Simulation summary

With DFT-PBEsol, we obtain for Ag7ZnPt (space group Imm2, no. 44) a density of states within about 0.4 eV of the Fermi energy of 0.249 states/eV per atom and an energy of mixing ΔE_mix (reference states: PtZn8 and PtAg8, both in space group I4/mmm) of -19.67 meV atom⁻¹.
Calculations on a free-standing 2D crystal of ordered W0.2Mo0.8Se2 (space group Cm, no. 8) (2 layers) with r2SCAN+D3(BJ) yield a nearest-neighbor distance averaged over all atoms of 2.525 angstrom, a thickness d from the bottommost to the topmost atom of 9.846 angstrom and a mean spacing of neighbouring layers of 6.524 angstrom.